crystal  system  functional  magnetisation integrated within the Ru's atomic spheres at t = 128.13 fs [μ_B]  magnetisation integrated within the Ru's atomic spheres at t = 162.59 fs [μ_B]  magnetisation integrated within the Ru's atomic spheres at t = 201.72 fs [μ_B]
bare Ru(10-10)  recoil ejection of Ru from the surface, kick 25° from the outward normal at a random open azimuth to the Ru atom, which has 8 Ru-Ru bonds to the surface and is outermost, 0.92 nm² cell at 0 K, one trajectory after a recoil of 11.24 eV  r2SCAN molecular dynamics  3.13  3.18  3.24